{"compound": "Ca₄Ir₂RuPtN₄", "space_group": "Fmmm", "method": "PET-OMat-S (machine-learned potential)", "softest optical mode frequency at q = 0 (negative if unstable) [1/cm]": 64.20}
{"compound": "TiW₂Al₂", "space_group": "P4/mbm", "method": "SevenNet-l3i5 (machine-learned potential)", "remark": "doubtful: it relaxed to a cell whose proportions differ from the given one's by over 8%", "softest optical mode frequency at q = 0 (negative if unstable) [1/cm]": -79.73}
{"compound": "GaNbO₄ (gallium niobate)", "space_group": "Cmmm", "method": "PET-OMat-S (machine-learned potential)", "softest optical mode frequency at q = 0 (negative if unstable) [1/cm]": -100.9}
{"compound": "TaGa₂O₄", "space_group": "Imma", "method": "CHGNet 0.3.0 (machine-learned potential)", "remark": "doubtful: it relaxed to a cell whose proportions differ from the given one's by over 8%", "softest optical mode frequency at q = 0 (negative if unstable) [1/cm]": -216.2}
{"compound": "Ag4PdCu3", "space_group": "C2/m", "method": "EAM (force field)", "softest optical mode frequency at q = 0 (negative if unstable) [1/cm]": 59.18}
{"compound": "Ti2ZrTaW4Si4", "space_group": "Amm2", "method": "PET-MAD-S 1.6 (machine-learned potential)", "softest optical mode frequency at q = 0 (negative if unstable) [1/cm]": 77.99}
{"compound": "C₁₄H₁₀P₄", "space_group": "P1̄", "method": "rVV10", "softest optical mode frequency at q = 0 (negative if unstable) [1/cm]": 54.29}
{"compound": "Hf₂MnIn", "space_group": "P4/mmm", "method": "PET-OMat-S (machine-learned potential)", "softest optical mode frequency at q = 0 (negative if unstable) [1/cm]": 68.00}
{"compound": "CaPd₃Ge", "space_group": "Imma", "method": "DFT-PBEsol", "softest optical mode frequency at q = 0 (negative if unstable) [1/cm]": 63.40}
{"compound": "Cr₃Te₄", "space_group": "R3̄", "method": "SevenNet-0 (machine-learned potential)", "softest optical mode frequency at q = 0 (negative if unstable) [1/cm]": 47.74}
{"compound": "NaMnSb₂", "space_group": "P4/nmm", "method": "PET-OMat-S (machine-learned potential)", "softest optical mode frequency at q = 0 (negative if unstable) [1/cm]": -93.93}
{"compound": "Mg₄ZnTe₅", "space_group": "R3̄m", "method": "PET-MAD-S 1.6 (machine-learned potential)", "softest optical mode frequency at q = 0 (negative if unstable) [1/cm]": 23.17}